formula, symmetry, case, theory, result
Sc2OsIr, Fm-3m, (110) slab, DFT-PBEsol, work function 4.26 eV
Sb4Te2S, R-3m, -, r2SCAN+rVV10, net moment 0.00 μB/atom